Computed values

At the r2SCAN+rVV10 level, monoclinic (P21/c) HfO2 with Ca on 6.25% of the cation sites and Mo on 6.25% of the cation sites (stress-free, one quasi-random Hf28Ca2Mo2O64 cell) shows a mean Born effective charge of Ca of 2.56 e, a mean Born effective charge of Hf of 5.19 e, a mean Born effective charge of Mo of 6.46 e and a mean Born effective charge of O of -2.55 e.